DFT results

compound, symmetry, theory, result
Co3PtSi8, Pm-3m, PET-OMAD-S (machine-learned potential), Hill shear modulus 60.55 GPa; isotropic Young's modulus in the Voigt–Reuss–Hill (VRH) scheme 161.2 GPa; max. Γ phonon freq. (computed cell) 412.6 cm⁻¹; energy relative to the composition-weighted average of CoSi₂ and PtSi₂ in their Fm-3m forms -9.350 meV/atom; Poisson's ratio ν_H in the Hill approximation 0.331; longitudinal wave velocity of the polycrystalline aggregate 6.204 km s⁻¹
Be₂PN₃, "Cmc2₁, orthorhombic", PET-MAD-S 1.6+D3(BJ) (machine-learned potential), Hill shear modulus 197.0 GPa; isotropic Young's modulus in the Voigt–Reuss–Hill (VRH) scheme 460.6 GPa; Poisson's ratio ν_H in the Hill approximation 0.169; longitudinal wave velocity of the polycrystalline aggregate 12.29 km s⁻¹; shear sound speed (polycrystalline) 7.752 km s⁻¹; Θ_D (elastic) 1287 K
AlScIn₂N₄, "Cm, monoclinic", PET-OMAD-S (machine-learned potential), Hill shear modulus 108.7 GPa; isotropic Young's modulus in the Voigt–Reuss–Hill (VRH) scheme 275.2 GPa; Poisson's ratio ν_H in the Hill approximation 0.266; longitudinal wave velocity of the polycrystalline aggregate 7.163 km s⁻¹; shear sound speed (polycrystalline) 4.046 km s⁻¹; Θ_D (elastic) 599.2 K
FeNiSi2, P4/mmm, MACE-MPA-0 (machine-learned potential), Hill shear modulus 79.26 GPa; isotropic Young's modulus in the Voigt–Reuss–Hill (VRH) scheme 215.4 GPa; elastic stiffness coefficient c11 393.4 GPa; elastic stiffness coefficient c12 178.9 GPa; elastic stiffness coefficient c13 206.1 GPa; elastic stiffness coefficient c33 329.8 GPa
Ga₅As₄Sb, "Cm, monoclinic", GFN1-xTB (tight binding), Hill shear modulus 27.75 GPa; isotropic Young's modulus in the Voigt–Reuss–Hill (VRH) scheme 71.43 GPa; Poisson's ratio ν_H in the Hill approximation 0.287; Vickers hardness (empirical model) 4.191 GPa; longitudinal wave velocity of the polycrystalline aggregate 4.261 km s⁻¹; shear sound speed (polycrystalline) 2.329 km s⁻¹
HfV₃Ga₂C₂, "P3m1, trigonal", PET-OMat-S (machine-learned potential), Hill shear modulus 104.0 GPa; isotropic Young's modulus in the Voigt–Reuss–Hill (VRH) scheme 253.3 GPa; elastic stiffness coefficient c11 270.3 GPa; elastic stiffness coefficient c12 71.83 GPa; elastic stiffness coefficient c13 99.61 GPa; elastic stiffness coefficient c33 263.6 GPa
Ta3W6NbCo2, Immm, PET-OMat-S (machine-learned potential), Hill shear modulus 80.09 GPa; isotropic Young's modulus in the Voigt–Reuss–Hill (VRH) scheme 215.0 GPa; Poisson's ratio ν_H in the Hill approximation 0.342; longitudinal wave velocity of the polycrystalline aggregate 4.561 km s⁻¹; shear sound speed (polycrystalline) 2.233 km s⁻¹; Θ_D (elastic) 296.4 K
AgAlGeS₄, "I-4, tetragonal", MACE-MPA-0 (machine-learned potential), Hill shear modulus 17.40 GPa; isotropic Young's modulus in the Voigt–Reuss–Hill (VRH) scheme 44.68 GPa; elastic stiffness coefficient c11 53.52 GPa; elastic stiffness coefficient c12 21.21 GPa; elastic stiffness coefficient c13 28.91 GPa; elastic stiffness coefficient c33 45.06 GPa